Simulation summary

Within r2SCAN meta-GGA, CaMgAu4 (C2/m) is found to have an energy width ΔE of the hyperbolic window of 0.00 eV and a mean interband ε″ (800–2500 nm) of 25.

Mg3Bi (I4/mmm) was studied in r2SCAN meta-GGA, where its energy width ΔE of the hyperbolic window equals 0.00 eV and its mean interband ε″ (800–2500 nm) equals 33.

Within r2SCAN meta-GGA, Ca₂MgPd₄Ga₃ (P4̄m2) is found to have an energy width ΔE of the hyperbolic window of 0.00 eV and a mean interband ε″ (800–2500 nm) of 46.

Within r²SCAN+rVV10, La4Sb2PS (P2/m) is found to have an energy width ΔE of the hyperbolic window of 0.00 eV and a mean interband ε″ (800–2500 nm) of 2.2.

Within r2SCAN meta-GGA, LaCuZn₃ (P6₃/mmc) is found to have an energy width ΔE of the hyperbolic window of 0.00 eV and a mean interband ε″ (800–2500 nm) of 44.

Within r2SCAN meta-GGA, HfZrTiZn (P4mm) is found to have an energy width ΔE of the hyperbolic window of 0.00 eV and a mean interband ε″ (800–2500 nm) of 39.

Within r2SCAN meta-GGA, La4Zn3Ge (P4/mmm) is found to have an energy width ΔE of the hyperbolic window of 0.00 eV and a mean interband ε″ (800–2500 nm) of 41.

Within r2SCAN meta-GGA, Er₅Tl₃ (I4/mcm) is found to have an energy width ΔE of the hyperbolic window of 0.00 eV and a mean interband ε″ (800–2500 nm) of 39.

Within r2SCAN meta-GGA, FeCoPt (P6₃/mmc) is found to have an energy width ΔE of the hyperbolic window of 0.00 eV and a mean interband ε″ (800–2500 nm) of 25.

Ba₅O₄ (I4/m) was studied in r²SCAN+rVV10, where its energy width ΔE of the hyperbolic window equals 0.67 eV and its mean interband ε″ (800–2500 nm) equals 1.2.

Within r2SCAN meta-GGA, NbW3Mo2 (Imma) is found to have an energy width ΔE of the hyperbolic window of 0.00 eV and a mean interband ε″ (800–2500 nm) of 27.

Within r2SCAN meta-GGA, Ca₂Ir₂Ga₃Al (Cm) is found to have an energy width ΔE of the hyperbolic window of 0.00 eV and a mean interband ε″ (800–2500 nm) of 27.

LiAgAl (P3m1) was studied in r2SCAN meta-GGA, where its energy width ΔE of the hyperbolic window equals 0.00 eV and its mean interband ε″ (800–2500 nm) equals 21.

Sc₂Rh₅AuB₂ (P4/mbm) was studied in r2SCAN meta-GGA, where its energy width ΔE of the hyperbolic window equals 0.00 eV and its mean interband ε″ (800–2500 nm) equals 24.

Within r2SCAN meta-GGA, Y3Zn4Si2 (C2/m) is found to have an energy width ΔE of the hyperbolic window of 0.00 eV and a mean interband ε″ (800–2500 nm) of 25.

Within r2SCAN meta-GGA, Zn2InGa2 (P4/mbm) is found to have an energy width ΔE of the hyperbolic window of 0.00 eV and a mean interband ε″ (800–2500 nm) of 79.

Within r2SCAN meta-GGA, SrMg₃Al₈ (P3m1) is found to have an energy width ΔE of the hyperbolic window of 0.00 eV and a mean interband ε″ (800–2500 nm) of 84.

Within r2SCAN meta-GGA, La₃Cu₂In₉ (Immm) is found to have an energy width ΔE of the hyperbolic window of 0.00 eV and a mean interband ε″ (800–2500 nm) of 40.

Within r2SCAN meta-GGA, Sc₂Mg₂Ag₂AuTl (P4̄m2) is found to have an energy width ΔE of the hyperbolic window of 0.00 eV and a mean interband ε″ (800–2500 nm) of 37.

Within r2SCAN meta-GGA, Sc₃RhGa₁₂ (P4/mmm) is found to have an energy width ΔE of the hyperbolic window of 0.00 eV and a mean interband ε″ (800–2500 nm) of 56.

Sr₃Pd₃Zn₂ (Cmcm) was studied in r2SCAN meta-GGA, where its energy width ΔE of the hyperbolic window equals 0.00 eV and its mean interband ε″ (800–2500 nm) equals 36.

MgInAl2 (P4mm) was studied in r2SCAN meta-GGA, where its energy width ΔE of the hyperbolic window equals 0.00 eV and its mean interband ε″ (800–2500 nm) equals 52.

Within r2SCAN meta-GGA, ScPd₄Pt (Cmmm) is found to have an energy width ΔE of the hyperbolic window of 0.00 eV and a mean interband ε″ (800–2500 nm) of 44.

Within r2SCAN meta-GGA, Sc₃Ga₂Al (P4/mmm) is found to have an energy width ΔE of the hyperbolic window of 0.00 eV and a mean interband ε″ (800–2500 nm) of 26.